First-principles data

We ran RPBE-D3//r2SCAN+rVV10 on SiI4(ads) on bare monoclinic-phase HfO2(-111) (coverage 0.76 per nm², reacted: split into SiI3 (on Hf and O) and I (on Hf), 1 I-Si bond opened) (remark: not checked against measurements; other products may be lower) and found that its reactive adsorption energy from the gas (negative if exothermic) is -2.65 eV.
When SiMe3(NMe2) adsorbed on bare tetragonal SrTiO3(001), TiO2-ended (coverage 0.83 per nm², reacted: split into SiC4H12N (on O and Ti) and CH3 (on Ti), 1 Si-C bond opened) is calculated with RPBE-D3//r2SCAN+rVV10 (remark: not checked against measurements; the real surface's reconstruction is left out; other products may be lower), the reactive adsorption energy from the gas (negative if exothermic) is -1.58 eV.
We ran ωB97M-V//r2SCAN+rVV10 on AsH3 adsorbed on the clean β-Si3N4(0001) surface (coverage 0.67 per nm², reacted: split into AsH (on N and Si), H (on Si) and H (on N), 2 As-H bonds opened) (remark: not checked against measurements; the surface is metastable, as it has a lower form; other products may be lower) and found that its reactive adsorption energy from the gas (negative if exothermic) is -3.72 eV.
We ran HSE06-D3//r2SCAN+rVV10 on CF2 adsorbed on Si(111)-(1×1)-F with monolayer F termination of the top Si atoms (coverage 0.87 per nm², reacted: CF3 (with F from the surface, on Si)) (remark: not checked against measurements; an idealized termination; other products may be lower) and found that its reactive adsorption energy from the gas (negative if exothermic) is -1.37 eV.
We ran ωB97M-V//r2SCAN+rVV10 on the Si2Cl6/GaN(10-10) adsorption system with a bare substrate (coverage 1.01 per nm², reacted: split into Si2Cl4 (on Ga and N) and 2 × Cl (on Ga), 2 Si-Cl bonds opened) (remark: not checked against measurements; other products may be lower) and found that its reactive adsorption energy from the gas (negative if exothermic) is -5.55 eV.
We ran r2SCAN+rVV10 on Ta(NtBu)(NEt2)3 adsorbed on Ge(100)-(2×1), with one OH and one H on each dimer, and every OH on the same side of the row (coverage 0.39 per nm², reacted: TaC16H40N4 (with H from the surface, on O)) (remark: not checked against measurements; other products may be lower) and found that its reactive adsorption energy from the gas (negative if exothermic) is -1.88 eV.